First-principles data

Si: the Si(001) surface with 1 C, 1 O and 2 H added, structure f406f2; r2SCAN meta-GGA; energy relative to the starting structure -4.54 eV